Calculated properties

Ge2NbO6 (space group P21/c, monoclinic) by r2SCAN meta-GGA → mean atomic volume 10.9 Å³ per atom
CoSi2Bi (space group P-3m1, trigonal) by r2SCAN+rVV10 → mean atomic volume 18.2 Å³ per atom
MoCr3H4 (space group P63/mmc, hexagonal) by r2SCAN meta-GGA → mean atomic volume 8.0 Å³ per atom
Cu3MoO6 (space group P-1, triclinic) by r2SCAN meta-GGA → mean atomic volume 11.2 Å³ per atom